DFT results

In(O2)F4 in C2/m by r2SCAN+rVV10 (remark: has imaginary modes) => most imaginary phonon frequency -83 cm-1, highest phonon frequency 1795 cm-1